DFT results

r2SCAN+rVV10 predicts that the Ta(100)/Hf<sub>2</sub>Si(001) interface has a work of separation of 4.84 J/m², a shortest distance across of 2.61 Å and a contact potential of -0.84 eV.

r2SCAN+rVV10 predicts that the Ni<sub>3</sub>Se<sub>2</sub>(10-11)/Ar(100) interface (remark: this method failed a lab check: work of separation) has a work of separation of 0.14 J/m².

r2SCAN+rVV10 predicts that Fd-3m HfMo2(111) on Fm-3m Au(111) has a work of separation of 4.14 J/m², a shortest distance across of 2.66 Å and a contact potential of -0.38 eV.

r2SCAN+rVV10 predicts that P63mc GaN(11-20) on Pbcn MgNb2O6(100) has a work of separation of 1.51 J/m², a shortest distance across of 2.01 Å and an interface dipole of 1.87 eV.

r2SCAN+rVV10 predicts that the Hf<sub>3</sub>Te<sub>2</sub>(001)/Tl(10-10) interface has a work of separation of 0.53 J/m², a shortest distance across of 3.47 Å and a contact potential of 0.43 eV.

r2SCAN+rVV10 gives Fm-3m Co2MnGe(100) on I41/amd Mg2NF(001) (remark: this method failed a lab check: work of separation) a work of separation of 2.33 J/m².

r2SCAN+rVV10 gives the TiRe(110)/Cu<sub>2</sub>O(110) interface (remark: this method failed a lab check: work of separation) a work of separation of 3.45 J/m².

r2SCAN+rVV10 gives the LaCuOS(101)/Te(10-10) interface a work of separation of 0.47 J/m², a shortest distance across of 2.70 Å and an interface dipole of -1.37 eV.

r2SCAN+rVV10 predicts that the Ta(110)/InGa<sub>3</sub>N<sub>4</sub>(010) [wurtzite (11-20)] interface (remark: this method failed a lab check: work of separation) has a work of separation of 3.35 J/m².

r2SCAN+rVV10 predicts that the V<sub>2</sub>AlC(0001)/cubic GeTe(111) interface (remark: this method failed a lab check: work of separation) has a work of separation of 2.81 J/m².

r2SCAN+rVV10 gives the Bi<sub>2</sub>O<sub>3</sub>(010)/GeSb<sub>2</sub>Te<sub>4</sub>(0001) interface a work of separation of 0.27 J/m², a shortest distance across of 3.09 Å and an interface dipole of -0.20 eV.

r2SCAN+rVV10 gives I4/mcm SrS2(112) on P63/mmc LaSeF(10-12) a work of separation of 1.24 J/m², a shortest distance across of 2.68 Å and an interface dipole of 0.53 eV.